Na2BeS2 (C2/c), oxygen dopant on a sulfur site, 1 out of 12 by HSE06 → lattice parameter a 8.126 angstrom, length of lattice vector b 11.02 angstrom, c-axis lattice parameter 5.419 angstrom, doped-site bond distance d_avg, averaged over the 2 nearest neighbours 1.562 angstrom, ΔV_atom/V_atom -1.996 %
Co4AgAl5 (P4/mmm), gold dopant on a silver site, 1 out of 4 by PBEsol → lattice parameter a 2.817 angstrom, c-axis lattice parameter 15.36 angstrom, doped-site bond distance d_avg, averaged over the 12 nearest neighbours 2.813 angstrom, ΔV_atom/V_atom -0.022 %